crystal; symmetry; system; functional; remark; Co–As nearest-neighbour bond length for charge 0 [Å]; distance of the Co atom from the lattice site, charge 0 [Å]
Al3 As4 In1; P-43m; cobalt at the indium position, ordered alloy; r2SCAN meta-GGA; this charge state isn't settled; 2.37; 0.01